Calculated properties

formula & symmetry & system & method & remark & result \\
\hline
Ir2NpSi2 & P4/nmm & [001] axis strained by +2.25%, remaining dimensions unchanged & GGA-PBEsol & not the ground state & N(E) within ~0.2 eV of E_F 1.893 states/eV per atom; spin polarization P close to the Fermi level 74.52 %; largest single-site spin moment (m_max) 3.347 Bohr magnetons; E(ε) − E(0) 7.872 meV/atom; σ_uniaxial (tensile > 0) 6.527 GPa \\
WSnS2Se2 & C2/m & - & rVV10 & - & N(E) within ~0.2 eV of E_F 0.433 states/eV per atom \\
KPbTa2O6 & Fm-3m & - & WC & - & N(E) within ~0.2 eV of E_F 0.245 states/eV per atom \\
Ta3Hf3GeSi2 & P-62m & - & DFT-LDA & - & N(E) within ~0.2 eV of E_F 0.897 states/eV per atom \\
Cr7Ge & Pm-3 & +1% biaxial strain in the (111) plane & r2SCAN meta-GGA & - & N(E) within ~0.2 eV of E_F 0.765 states/eV per atom; E(ε) − E(0) 2.543 meV/atom; average in-plane stress (σ_xx + σ_yy)/2 (tensile > 0) 3.497 GPa \\
TaSc2C2 & C2/c & -3% equibiaxial strain in (001) & DFT-LDA & - & N(E) within ~0.2 eV of E_F 0.413 states/eV per atom \\
Ni2Ge (dinickel germanide) & P-62m & - & DFT-LDA & - & N(E) within ~0.2 eV of E_F 0.340 states/eV per atom \\
W4Cr5 & P-3m1 & - & GGA-PBEsol & - & N(E) within ~0.2 eV of E_F 0.645 states/eV per atom \\